First-principles data

CaMgSi2O6 (amorphous), one H2O molecule; transition-state theory on r²SCAN on r²SCAN+rVV10 geometries (remark: not checked against measurements; a learned potential made the glass; for the intact gas, which may also react with the glass; uncertain by an order of magnitude or more; a real film may be far more permeable; in some cells the gas reacts beyond the saddle, or a lower path may be missing, or one of the path's saddles is unconfirmed, so the barrier may be too low); log10 of the permeability in mol/(m s Pa) (dilute gas, 200 °C, median over 5 cells): -22.7; log10 of the permeability in mol/(m s Pa) (dilute gas, 400 °C, median over 5 cells): -20.8; log10 of the permeability in mol/(m s Pa) (dilute gas, 900 °C, median over 5 cells): -18.7
zircon (ZrSiO4), Pt(Zr); DFT-HSE06 (remark: this charge state isn't settled); distance from the Pt atom to its nearest neighbour, O (charge -4): 2.06 Å; displacement of the Pt atom from the lattice site (charge -4): 0.73 Å
diffusion of the pair of substitutional Si and a vacancy on Al sites along the coincidence interface of Al-terminated θ-CuAl2(001) with O-terminated α-quartz SiO2(0001), near-coincidence 3:5 cell, rotated through 15°, SiO2 layer under 3.5% and -0.4% in-plane strain; DFT-PBEsol (remark: the same calculation in r2SCAN missed its lab check; an idealized interface); segregation energy from the same defect in bulk CuAl2 (negative if bound): -1.52 eV
H-covered Si(100)-p(2×1) with all dimers doubly occupied (one H per dimer Si), Cl atom (in Cl4HMo; bonded to Mo; 5.1 Å above the adsorbate-free surface's top heavy atom) of reacted MoOCl4 (split into Cl4Mo (on H) and O (on Si)), coverage = 0.85/nm2; r²SCAN ΔSCF on r²SCAN+rVV10 geometries (remark: its lab check passed, but had no case like this; other products may be lower; less sure, as electrons probably drifted into a level that the hole pulls down); core-level Cl 2p3/2 binding energy (from the vacuum level of the adsorbate-free surface, calibrated to one measured line): 203.27 eV
amorphous Ga2O3 with an O vacancy, N = 180 atoms, sample 5; DD-PBE0 + transition-state theory with r²SCAN prefactors (remark: a learned potential made the glass; not checked against measurements); log10 of the diffusivity's Arrhenius prefactor in cm²/s (charge +2, 100 to 400 °C): -0.4
non-crystalline SiCN hydrogenated to 21 at.% H (cell formula Si46N32C26H28), reaction Si-C + H2 → Si-H + H-C of one molecule with one Si-C bond, at one 2.03 Å bond picked for a low transition state, with the attacked Si bonded to 2 N and 2 C, and the leaving C to 4 Si at angles of 112°, 121° and 131° to the bond, in the product; r²SCAN+rVV10 (remark: the glass is a bond-switching model); distance from the attacked Si to the leaving C: 3.06 Å; distance from the attacked Si to the molecule's attacking H: 1.48 Å; distance from the molecule's attacking H to the transferred H: 1.62 Å; distance from the leaving C to the transferred H: 1.07 Å
Cp–SiCl bond breaking, cyclo[CH(SiCl)CHCHCHCH]* → (Cp)* + SiCl*, on Sc/Si-terminated ScSi (010) (lattice parameters c < a < b); r²SCAN+rVV10//rev-vdW-DF2 (remark: the same calculation in rev-vdW-DF2 missed its lab check; the path may rise further; only an estimate, as no saddle converged); activation barrier from the adsorbed reactant: 0.31 eV
a single Au adatom at a B step (with a triangular microfacet) of Os(0001); transition-state theory on RPBE with r²SCAN+rVV10's prefactor (remark: the same calculation in r2SCAN+rVV10 missed its lab check on barriers); rate per path of hopping along the step's foot (25 °C): 2.2e+06 s⁻¹; rate per path of hopping along the step's foot (100 °C): 3.1e+07 s⁻¹; rate per path of hopping along the step's foot (250 °C): 6.2e+08 s⁻¹; rate per path of hopping along the step's foot (400 °C): 3.3e+09 s⁻¹
amorphous Ga-Zn-O with Ga:Zn = 1:2, O atom (of a hydroxyl; neighbours Ga at 1.94 Å (which has 3 O), Zn at 2.10 Å (4 O), Zn at 2.12 Å (4 O); H at 0.981 Å; 0.98 Å from the defect) at interstitial H (charge -1; as a hydroxyl; nearest metals Zn at 2.4 Å, Zn at 2.5 Å, Ga at 2.6 Å, Zn at 2.7 Å and Ga at 3.2 Å); LAK ΔSCF on r²SCAN geometries (remark: a learned potential made the glass; the structure isn't a minimum in HSE06; metals trap two of the electrons, and in HSE06 such forms are almost never as stable as charge +1; includes a lasting rearrangement of the glass; without the cell's charged background, about 0.2 eV higher per unit of positive charge); core-level O 1s binding-energy shift (relative to its element's mean in the defect-free film): 1.46 eV
reaction Cu(Me-amd)* → Cu(CH3NC(CH3)NCH2)* + H* on Al/Cu-terminated η2-CuAl(001) (axes b < c < a), Me-amd: N,N'-dimethylacetamidinate; r²SCAN+rVV10//rev-vdW-DF2 (remark: the same calculation in rev-vdW-DF2 missed its lab check; the barrier may be too low, as DFT didn't follow the whole path); activation barrier from the adsorbed reactant: 1.62 eV; energy of the transition state relative to the gas-phase reactant: -3.35 eV
decomposition of Mo(C6H6)2* to Mo(C6H6)* + C6H6* on t-MoSi2(112) with Si termination and a precoverage of 19.4 Mo/nm², A = 1.65 nm²; harmonic transition-state theory on rev-vdW-DF2 (remark: this method missed its lab check on clean surfaces' barriers; the surface itself rearranges; an adsorbed state may be short-lived; the barrier may be far too high, as the path may not begin at the reactant's lowest pose; only an estimate, as no saddle converged; may be too fast, as any rise to the separated fragments isn't counted); log10 of the forward rate constant in s⁻¹ (200 °C): -6.4; log10 of the forward rate constant in s⁻¹ (300 °C): -3.1; log10 of the forward rate constant in s⁻¹ (400 °C): -0.7
α-cristobalite SiO2(101) slab with single (Q3) silanols at a coverage of 4.9 nm⁻², Cl atom (in a molecule with no bond to the surface; bonded to Hf; one of 2 alike) of intact adsorbed HfCp2Cl2, coverage = 0.61/nm2; r²SCAN+rVV10; bond length Cl-Hf: 2.39 Å; height above the adsorbate-free surface's top heavy atom: 5.0 Å